First-principles data

Crystal	Symmetry	System	Method	Remark	Result
TiYAl2O6	P-3m1	-	DFT (PBE)	-	average DOS within approximately ±0.2 eV of the Fermi level 0.268 states/eV per atom; spin polarization near the Fermi level 100 %; largest atomic spin magnetic moment 0.867 μ_B
trigonal SnSi4C	#156	-	rev-vdW-DF2	-	average DOS within approximately ±0.2 eV of the Fermi level 0.197 states/eV per atom
K2LiFeH6	P4/mmm	-	AM05	-	average DOS within approximately ±0.2 eV of the Fermi level 0.538 states/eV per atom; spin polarization near the Fermi level -81.03 %; largest atomic spin magnetic moment 2.050 μ_B
tetragonal Sr2SnPbO6	#123	-	PW91	doubtful	average DOS within approximately ±0.2 eV of the Fermi level 0.047 states/eV per atom
monoclinic WMoSi4	#12	-2% uniaxial strain along [100]	RPBE	doubtful: the average over energy may be far from the value at the Fermi level itself, and can even change the other way	average DOS within approximately ±0.2 eV of the Fermi level 0.078 states/eV per atom
WMoC2	Pmm2	+1.6% uniaxial strain along [010], other dimensions held	DFT (PBE)	-	average DOS within approximately ±0.2 eV of the Fermi level 0.192 states/eV per atom; mean carrier speed at the Fermi energy 4.792 10⁵ m/s
tetragonal MgPbSe2	#99	at 2 GPa	DFT (PBE)	doubtful	average DOS within approximately ±0.2 eV of the Fermi level 0.030 states/eV per atom
NbS2	-	2D sheet	RPBE	-	average DOS within approximately ±0.2 eV of the Fermi level 0.917 states/eV per atom